r2SCAN predicts that a Zn atom (bonded to 4 O; 3.52 Å from the defect) at interstitial H (charge -1; as H on metal; nearest metals In at 1.8 Å, In at 2.9 Å, Zn at 3.3 Å, In at 3.4 Å and Zn at 3.5 Å) in amorphous InGaZnO4 of low density (5.24 g/cm³) (remark: not checked against measurements; a learned potential made the glass; usually not the lowest form at this charge; without the cell's charged background, about 0.2 eV higher per unit of positive charge; with the core hole its sign may differ) has an initial-state Zn 1s core-level shift (CLS) from the mean Zn binding energy in the defect-free film of -0.15 eV and a defect-induced initial-state shift in the Zn 1s binding energy of the same atom of -0.07 eV.